DFT results

Ti₂Ru₄Ni₂AlSi₃ in I4mm / BEEF-vdW (remark: doubtful: it includes the strain energy of another functional's geometry) / energy of mixing from TiRu2NiAl2 and TiRu2NiSi2 in the P4mm structure -21.98 meV/atom